Calculations on Cs3AuBr2 (space group I4/mmm) with DFT (PBEsol) yield a bulk modulus of 12 GPa.

Calculations on Ga3P2As (space group Pmn2_1) with PET-OMAD-S (machine-learned potential) yield a bulk modulus of 73 GPa.

With BEEF-vdW, we obtain for Rb2SbF5 (space group Cmcm) a me* of 1.11 mₑ.

Calculations on ScWN3 (space group P21/m) with DFT-LDA yield an average volume per atom of 13 Å3/atom.

With DFT (PBEsol), we obtain for InAuAt4 (space group I-4) a lowest zone-center optical phonon frequency (negative if imaginary) of 16.06 cm^-1.

With DFT (PBEsol), we obtain for NbW3Ni2Al6 intermetallic (space group R3m) a density of states N(E) averaged over approximately EF ± 0.4 eV of 0.348 states/eV per atom, a Voigt–Reuss–Hill shear modulus of 136.3 GPa, an E_Hill of 332.1 GPa, a highest phonon frequency at q = 0 for the cell used in the calculation of 586.0 cm^-1, an energy relative to the composition-weighted average of W2NiAl3 and Nb2NiAl3 in their R-3m forms of -12.89 meV per atom and a ν_VRH of 0.218.

With LAK, we obtain for Zr2RhZn intermetallic (space group Fm-3m) a density of states N(E) averaged over approximately EF ± 0.2 eV of 0.882 states/eV per atom and an average electron speed at the Fermi level of 3.439 10⁵ m/s.

Calculations on Zr2HfSe3Te3 (space group P3m1) (at 1.5 GPa) with rev-vdW-DF2 yield an average volume per atom of 27 Å3/atom.